InGaZnO4 in the amorphous state, O atom (of a hydroxyl; neighbours Ga at 1.83 Å (which has 4 O), Zn at 1.97 Å (4 O); H at 1.003 Å; 1.0 Å from the defect) at interstitial H (charge -1; as a hydroxyl; nearest metals Zn at 2.4 Å, Ga at 2.5 Å, Ga at 2.5 Å, In at 2.7 Å and Zn at 3.2 Å) / LAK on r²SCAN geometries (remark: such values missed their lab check; a learned potential made the glass; metals trap two of the electrons, and in HSE06 such forms are almost never as stable as charge +1; includes a lasting rearrangement of the glass) / NQCC C_Q for ¹⁷O 5.13 MHz / quadrupolar asymmetry 0.85